Calculated properties

the gas-phase ligand-exchange reaction Ni(CH3)Cl + Al(CH3)3 → Ni(CH3)2 + Al(CH3)2Cl was studied in ωB97X-D3(BJ) (remark: a ground state's spin is unsure), where its newly formed Ni–C bond distance in product 1 equals 1.95 Å, its Ni-C Mayer BO (bond formed, product 1) equals 1.02 and its q_Ni (Hirshfeld, product 1) equals 0.39 e. the gas-phase conversion of (C5H5)Ni(allyl) to (C5H5)NiH by GeH4 with release of GeH3CH2CHCH2 was studied in ωB97X-D3(BJ), where its first reactant's reacting Ni–C bond length equals 1.94 Å, its Mayer bond order (MBO) of the reactive Ni–C bond in the first reactant equals 1.96, its Ni partial charge in the first reactant (Hirshfeld scheme) equals 0.10 e, its Ge–H interatomic distance for the bond undergoing reaction in the second reactant equals 1.53 Å, its second-reactant Mayer bond order for the Ge–H bond that undergoes reaction equals 0.96 and its Hirshfeld (stockholder) charge of germanium in the second reactant equals 0.24 e.